Calculated properties

Compound  Space group  Case  Functional  Unit cell dimension a [Å]  Doped-site bond distance d_avg, averaged over the 4 nearest neighbours [Å]  Relative variation of the volume per atom [%]
FrCrN2  Fd-3m  Ta_Cr, substituted fraction x = 1/8  r²SCAN  8.304  1.930  3.121